We ran hybrid DFT (HSE06) on As on N's site next to B on Ga's site in wurtzite GaN in P63mc (charge +1, spin 1/2, about Cs symmetry, nucleus: B with 3 N at 1.57 Å and 1 As at 2.22 Å, part of the defect, 2.22 Å from the atom with the most spin) (remark: in a test radical the isotropic part was over 25% off the all-electron value) and found that its isotropic ¹¹B hyperfine coupling constant is -18.1 MHz and its axial part b of the boron-11 hyperfine tensor (where A∥ = a + 2b) is 5.35 MHz. We ran r2SCAN on HSE06 geometries on N on B's site next to O on N's site in h-BN in P63/mmc (at the measured lattice, charge 0, spin 1/2, about Cs symmetry, nucleus: B with 3 N at 1.43 to 1.44 Å, 2.43 Å from the atom with the most spin, mean of 2 alike) (remark: in a test radical the isotropic part was over 25% off the all-electron value) and found that its isotropic ¹¹B hyperfine coupling constant is 14.4 MHz and its axial part b of the boron-11 hyperfine tensor (where A∥ = a + 2b) is 2.92 MHz. We ran hybrid DFT (HSE06) on the B_Si–H_i complex in zircon-type hafnium orthosilicate (charge -1, spin 1/2, about C1 symmetry, nucleus: B with 3 O at 1.44 to 1.48 Å, part of the defect and with the most spin) (remark: this charge is never the stable one; in a test radical the isotropic part was over 25% off the all-electron value) and found that its isotropic ¹¹B hyperfine coupling constant is 222 MHz and its axial part b of the boron-11 hyperfine tensor (where A∥ = a + 2b) is 29.2 MHz. We ran DD-PBE0 on HSE06 geometries on the B_Si–P_Si complex in sinoite (disilicon dinitride oxide) (charge -1, spin 1/2, about C1 symmetry, nucleus: B with 1 O at 1.47 Å and 3 N at 1.57 to 1.59 Å, part of the defect, 3.03 Å from the atom with the most spin) (remark: this charge is never the stable one) and found that its isotropic ¹¹B hyperfine coupling constant is 69.4 MHz, its axial part b of the boron-11 hyperfine tensor (where A∥ = a + 2b) is 6.10 MHz, its boron-11 quadrupole coupling constant (QCC) is -0.25 MHz and its site spin magnetisation (Voronoi-cell integration) is 0.056 electrons.